First-principles data

Formula & Theory & Remark & Total thermal conductivity at 600 K [W m⁻¹ K⁻¹] \\
\hline
non-crystalline tungsten-boron (60 at.% W and 40 at.% B) & r2SCAN & a learned potential made the glass; this method failed its lab check & 9.25 \\